[DD-RSH-CAM] Al2AsSb in No. 115, C_As center, chemically ordered alloy: nearest-neighbor C-Al distance (charge state 0) = 2.02 angstrom, Δr(C) from the lattice site, q = 0 = 0.01 angstrom, nearest-neighbor C-Al distance (charge state -1) = 2.03 angstrom, Δr(C) from the lattice site, q = -1 = 0.00 angstrom